SnInAg2Ba (No. 44) by PET-MAD-S 1.6 (machine-learned potential) → Voigt–Reuss–Hill shear modulus 20.27 GPa, isotropic Young's modulus in the Voigt–Reuss–Hill (VRH) scheme 53.17 GPa, Hill-averaged Poisson ratio 0.311, speed of sound (longitudinal, polycrystalline) 3.207 km s⁻¹, aggregate shear-wave velocity VS 1.679 km s⁻¹, Debye characteristic temperature from elastic data 186.2 K
Al3PtRu4Ti2 (No. 160) by PET-OMat-S (machine-learned potential) → Voigt–Reuss–Hill shear modulus 107.5 GPa, isotropic Young's modulus in the Voigt–Reuss–Hill (VRH) scheme 274.2 GPa, single-crystal elastic constant C11 344.0 GPa, single-crystal elastic constant C12 132.8 GPa, single-crystal elastic constant C13 136.1 GPa, single-crystal elastic constant C33 338.1 GPa
ordered YIn0.25Ga0.75Al2 (No. 139) by MACE-MPA-0 (machine-learned potential) → Voigt–Reuss–Hill shear modulus 48.53 GPa, isotropic Young's modulus in the Voigt–Reuss–Hill (VRH) scheme 116.8 GPa, highest Γ-point phonon frequency of the simulation cell 265.3 cm^-1, mixing enthalpy with respect to P4/mmm YGaAl2 and P4/mmm YInAl2 3.609 meV atom⁻¹, Hill-averaged Poisson ratio 0.204, speed of sound (longitudinal, polycrystalline) 5.281 km s⁻¹
K2SCl6 (No. 12) by PET-OMAD-S (machine-learned potential) → Voigt–Reuss–Hill shear modulus 10.11 GPa, isotropic Young's modulus in the Voigt–Reuss–Hill (VRH) scheme 25.00 GPa, Hill-averaged Poisson ratio 0.236, speed of sound (longitudinal, polycrystalline) 3.496 km s⁻¹, aggregate shear-wave velocity VS 2.055 km s⁻¹, Debye characteristic temperature from elastic data 232.3 K